First-principles data

Formula, Space group, System, Theory, Remark, Result
orthorhombic ordered Ba₀.₅Sr₀.₅ZrO₃, Pmm2, "ε_[010] = -1.5%, uniaxial", DFT-PBE, -, theoretical lowest direct bandgap 3.601 eV
orthorhombic ordered W₀.₇₅Mo₀.₂₅C, Imm2, "ε_[100] = +0.75%, uniaxial", optB88-vdW, -, density of states within about 0.2 eV of the Fermi energy 0.160 states/eV per atom
rhombohedral ordered Cd₀.₂Mg₀.₈S₀.₈Te₀.₂, R3m, -, PBE+D3(BJ), -, theoretical E_gap 0.69 eV
hexagonal zinc indium sulfide, P6₃mc, "ε_[11̄00] = -3%, uniaxial", PBE+D3(BJ), without LO-TO splitting, highest phonon wavenumber at q = 0 (without LO–TO splitting) 372 1/cm